{"formula": "H-passivated Si(001)-(2×1)", "case": "reaction SiHCl(g) + H* → SiH2Cl* (insertion in a surface bond) at a surface Si atom, A = 2.36 nm² per surface cell", "xc": "r2SCAN+rVV10", "ZPE(TS) − ZPE(adsorbed state) [eV]": -0.02, "zero-point vibrational contribution to the energy of the activated complex, relative to the separated reactants [eV]": 0.03, "zero-point energy correction to the adsorption energy before reaction [eV]": 0.05, "ZPE correction to the reaction energy, separated reactants → product [eV]": 0.11}